Simulation summary

- non-crystalline In-Zn oxide of metal composition In:Zn = 1:1, nearest metal to an H on metal at interstitial H (charge -1): r2SCAN ΔSCF (remark: not checked against measurements; a learned potential made the glass; without the cell's charged background, about 0.2 eV higher per unit of positive charge; some sites may ionize in a larger cell; some sites include a lasting rearrangement of the glass; most sites probably have a lower form) core-level Zn 2p binding-energy shift (relative to its element's mean in the defect-free film, mean over 18 sites where that is Zn) 0.03 eV, core-level Zn 2p binding-energy shift (relative to its element's mean in the defect-free film, lowest of 18 sites where that is Zn) -0.42 eV, core-level Zn 2p binding-energy shift (relative to its element's mean in the defect-free film, highest of 18 sites where that is Zn) 0.43 eV, core-level Zn 2p binding-energy shift (relative to its element's mean in the defect-free film, mean over the 14 sites where it's bonded to 3 O and 1 H) 0.07 eV, core-level Zn 2p binding-energy shift (relative to its element's mean in the defect-free film, mean over the 4 sites where it's bonded to 4 O and 1 H) -0.11 eV